First-principles data

compound & space group & system & functional & remark & result \\
\hline
c-indium(III) oxide & - & substitutional Mn on the In site, 6-fold O-coordinated In site, mean distance 2.18 Å, total magnetic moment 3 μB for q = +1 and 4 μB for q = 0, metastable configuration for q = 0 & DD-r2SCAN & - & configuration coordinate displacement ΔQ for the +1/0 transition 2.59 amu^½ Å; largest atomic displacement between the +1 and 0 charge states 0.30 Å \\
wurtzite ZnO & P63mc & F on O's site next to a vacancy of Zn, net spin 2 μB at charge +1 and 1 μB at charge 0 & HSE & - & configuration coordinate displacement ΔQ for the +1/0 transition 2.56 amu^½ Å; largest atomic displacement between the +1 and 0 charge states 0.16 Å \\
α-quartz silicon dioxide & - & B interstitial, spin magnetic moments of 0 and 1 μB in charge states -1 and -2, respectively, metastable in charge state -2 & HISS & - & configuration coordinate displacement ΔQ for the -1/-2 transition 3.46 amu^½ Å; largest atomic displacement between the -1 and -2 charge states 0.46 Å \\
4H-silicon carbide & - & substitutional Sc on the Si site adjacent to the C self-interstitial, Si_k site, net magnetic moment 0 μB when the charge is +1 and 1 μB when it is 0 & HISS & - & configuration coordinate displacement ΔQ for the +1/0 transition 1.90 amu^½ Å; largest atomic displacement between the +1 and 0 charge states 0.23 Å \\
HfO2 & Pca21 & interstitial O, net spin 0 μB at charge +2 and 1 μB at charge +1, in a metastable form at charge +2 & r²SCAN & one charge is never the lowest (negative U); one charge would lose its carrier to a band & configuration coordinate displacement ΔQ for the +2/+1 transition 5.45 amu^½ Å; largest atomic displacement between the +2 and +1 charge states 0.61 Å \\
O interstitial near the amorphous La2O3/amorphous SiO2 interface & - & 3.2 Å from interface 1 in a-La2O3, coordinated by 4 La and 1 O in the +2 charge state and by 4 La in the -2 charge state & HSE & one site in one model; a metastable level; includes a wider rearrangement of the stack; the defect moves or rebonds away from this site; not converged with the cell's size; this method missed its lab check; includes rebonding & configuration coordinate displacement ΔQ for the +2/+1 transition 5.5 amu^½ Å \\
hexagonal gallium(III) nitride & - & substitutional Mg on the Ga site adjacent to the Ga vacancy, spin magnetic moments of 0 and 1 μB in charge states 0 and -1, respectively, metastable in charge state -1 & HISS & - & configuration coordinate displacement ΔQ for the 0/-1 transition 2.22 amu^½ Å; largest atomic displacement between the 0 and -1 charge states 0.15 Å \\
rutile GeO2 & P42/mnm & Hg on Ge's site, net spin 2 μB at charge 0 and 1 μB at charge -1 & HISS & - & configuration coordinate displacement ΔQ for the 0/-1 transition 1.10 amu^½ Å; largest atomic displacement between the 0 and -1 charge states 0.11 Å \\
substitutional N on an O site near the amorphous SiO2/amorphous InGaZnO4 interface & - & at a depth of 3.0 Å in amorphous InGaZnO4 from interface 1, with 1 Ga, 1 In and 2 Zn nearest neighbors & HSE & one site in one model; the glass itself may hold the carrier; includes a wider rearrangement of the stack; not converged with the cell's size; an unsure charge correction; this method missed its lab check; includes rebonding & configuration coordinate displacement ΔQ for the +5/-1 transition 49.0 amu^½ Å \\
ordered Hf0.5Zr0.5O2 & Pc & substitutional Sc on the Hf site adjacent to a H interstitial, total spin moment of 0 μB in the 0 charge state and 1 μB in the -1 charge state & r²SCAN & one charge is never the lowest (negative U); one charge would lose its carrier to a band & configuration coordinate displacement ΔQ for the 0/-1 transition 1.77 amu^½ Å; largest atomic displacement between the 0 and -1 charge states 0.38 Å \\
monoclinic gallium(III) oxide & - & substitutional Li on the Ga site adjacent to the O vacancy, Ga site: 4-fold O coordination, mean distance 1.84 Å, O site: 3-fold Ga coordination, mean distance 1.91 Å, net moment 2 μB (q = +2) and 1 μB (q = +1) & DD-r2SCAN & - & configuration coordinate displacement ΔQ for the +2/+1 transition 2.61 amu^½ Å; largest atomic displacement between the +2 and +1 charge states 0.19 Å \\
wurtzite AlN & P63mc & Ir on Al's site, net spin 1 μB at charge +1 and 2 μB at charge 0 & DD-r2SCAN & - & configuration coordinate displacement ΔQ for the +1/0 transition 1.40 amu^½ Å; largest atomic displacement between the +1 and 0 charge states 0.12 Å \\
diamond cubic silicon & - & substitutional Bi atom adjacent to a C interstitial, spin magnetic moments of 0 and 1 μB in charge states +1 and 0, respectively, metastable in charge state 0 & DD-r2SCAN & - & configuration coordinate displacement ΔQ for the +1/0 transition 1.65 amu^½ Å; largest atomic displacement between the +1 and 0 charge states 0.25 Å \\